Calculated properties

clean Mo(110) vs. AlN(0001) with 75% of the top-layer Al atoms capped by NH2 and the other 25% by NH3, initial uptake of MoO2Cl2 after the inhibitor butylphosphonic acid (100 Pa; a layer with a one-molecule gap in each cell wherever it stays), partial pressure of the precursor: 10 Pa by transition-state theory on r2SCAN+rVV10 (no better than guessing on published processes) (remark: this method missed its lab check on sticking probabilities; first steps on ideal surfaces, not a film's selectivity; the limits are for a further step that takes 1 s or no time; this approach missed its lab check on selectivity) => lower limit of log10 r_uptake(Mo(110)) − log10 r_uptake(AlN) at 250 °C -5.9, log10(uptake rate on Mo(110) / uptake rate on AlN) at 250 °C, upper limit -2.6